At the r2SCAN+rVV10 level, Ba2ClGaO3 [P4/nmm] shows an O p character of the valence band edge of 94 %.
At the r2SCAN level, ramsdellite MnO2 [Pnma] shows an O p character of the valence band edge of 62 %.
According to r2SCAN, La5AgTi2O7S5 [Pnma] has an O p character of the valence band edge of 3 %.
According to r2SCAN+rVV10, SrZnOSe [P63mc] has an O p character of the valence band edge of 13 %.
According to r2SCAN+rVV10, Ba2Bi2O2Se3 [C2/m] has an O p character of the valence band edge of 6 %.
At the r2SCAN level, Cs4Cu2O3 [Cc] shows an O p character of the valence band edge of 45 % and a Cu d character of the valence band edge of 48 %.
At the r2SCAN level, BaCdOS [P63mc] shows an O p character of the valence band edge of 60 %.
According to r2SCAN, Ac2O2S3Sn [Pnma] has an O p character of the valence band edge of 29 %.
According to r2SCAN, Bi2Cl2O9Ra5 [R-3m] has an O p character of the valence band edge of 96 %.
At the r2SCAN+rVV10 level, K2MoO2S2 [C2/c] shows an O p character of the valence band edge of 2 %.
According to r2SCAN+rVV10, Cl2In2O5Ra3 [I4/mmm] has an O p character of the valence band edge of 93 %.
At the r2SCAN level, Y2Ti2O5S2 (yttrium titanium oxysulfide) [I4/mmm] shows an O p character of the valence band edge of 9 %.
At the r2SCAN level, CuKNa2O2 [I4mm] shows an O p character of the valence band edge of 49 % and a Cu d character of the valence band edge of 48 %.